Calculations on a Ba_Ge center in tetragonal GeO2 with r2SCAN with HSE06 band edges (remark: the host's gap may be too narrow) yield a transition level above valence band (0/-1) of 1.55 eV, a transition level below conduction band (0/-1) of 2.21 eV, a transition level above valence band (-1/-2) of 2.37 eV and a transition level below conduction band (-1/-2) of 1.39 eV. Calculations on Zn_Ga–F_O in beta-Ga2O3 in C2/m, no. 12 (lowest-energy structure taken separately for each charge) with DFT-HSE06 (remark: not checked against measurements) yield a transition level above valence band (+1/0) of 0.56 eV, a pressure coefficient of the transition level's height above the valence band (+1/0) of -11 meV/GPa and a pressure coefficient of the transition level's depth below the conduction band (+1/0) of 58 meV/GPa. With r2SCAN+rVV10, we obtain for a pair of substitutional Cl atoms on adjacent top and bottom S sites in freestanding monolayer 2H-WS2 (remark: such values missed their lab check) a transition level above valence band (0/-1) of 1.92 eV, a transition level below conduction band (0/-1) of 0.05 eV and a transition level relative to the vacuum level (0/-1) of -4.03 eV. Calculations on Ag on Si's site in 3C-SiC in F-43m (net spin 3 μB at charge 0 and 2 μB at charge -1) with DD-r2SCAN (remark: the spin is unsure) yield a transition level above valence band (0/-1) of 1.78 eV and a transition level below conduction band (0/-1) of 0.82 eV. Calculations on a Ni_i center in sapphire (Al2O3) (N↑ − N↓ equivalent to 0 μB at q = 0 and 1 μB at q = -1) with HISS (remark: one charge is never the lowest (negative U); this method missed its lab check) yield a transition level above valence band (0/-1) of 8.95 eV and a transition level below conduction band (0/-1) of 0.49 eV. Calculations on a Br_Se center in orthorhombic Sb2Se3 in Pnma, no. 62 (Wyckoff 4c, CN = 3 (Sb), d_avg = 2.76 Å) with DFT-HSE06 (remark: a lower state may be missing; this method missed its lab check) yield a transition level above valence band (+1/-1) of 1.25 eV and a transition level below conduction band (+1/-1) of 0.19 eV. With DFT-r2SCAN, we obtain for a Cu_In center in cubic InP in F-43m, no. 216 (N↑ − N↓ equivalent to 1 μB at q = -1 and 0 μB at q = -2) (remark: this method missed its lab check) a transition level above valence band (-1/-2) of 0.54 eV and a transition level below conduction band (-1/-2) of 0.48 eV. With HSEsol, we obtain for H_i–La_Zr in ZrSiO4 in I41/amd, no. 141 (lowest-energy structure taken separately for each charge) (remark: not checked against measurements) a transition level above valence band (+2/0) of 0.16 eV, a pressure coefficient of the transition level's height above the valence band (+2/0) of -2 meV/GPa and a pressure coefficient of the transition level's depth below the conduction band (+2/0) of 27 meV/GPa.